- TiSnS4 (Imma): PET-OMAD-S (machine-learned potential) Voigt–Reuss–Hill shear modulus 26.48 GPa, polycrystalline Young's modulus (Hill) 65.51 GPa
- Mg2SnSe3 (Immm), in the Mg2SnS3 lattice: GGA-PBE average electron effective mass 0.32 m_e
- MgPb2S2Se (Immm), -3.6% (001) biaxial strain: PET-MAD-S 1.6 (machine-learned potential) atomic volume 23.4 Å3/atom
- Hf2W2C3 (R-3m), +1.5% uniaxial strain along [0001]: PET-OMat-S (machine-learned potential) strain energy 2.566 meV atom⁻¹, uniaxial stress (tension positive) 4.407 GPa
- ScNiBi (F-43m), in the ScNiSb lattice: CHGNet 0.3.0 (machine-learned potential) incompressibility 106 GPa
- ordered In0.6Al0.4P0.4Sb0.6 (Imm2): GGA-PBE calculated band gap 0.17 eV
- B2 cesium bromide: GGA-PBE atomic volume 42.2 Å3/atom
- ordered PbGeSeTe0.5S0.5 (Pm): optB88-vdW (remark: doubtful: it includes the strain energy of another functional's geometry) ΔE_f -0.38 eV per atom
- CaF2-type cobalt disilicide: LDA elastic stiffness coefficient c44 97.20 GPa [measured: C44 = 84 GPa (single crystal, 298 K, ultrasonic)]
- Cs3LaBr6 (Fm-3m): GGA-PBEsol atomic volume 48.5 Å3/atom
- SbSI (antimony sulfide iodide) (Pnma): SCAN calculated direct band gap 1.842 eV [measured: smallest direct gap = 1.88 eV (paraelectric, along c, 298 K, E parallel to c, absorption edge)]
- Sc2InGaO6 (R3): GGA-PBEsol harmonic average of the effective mass of holes over crystal directions 1.965 m_e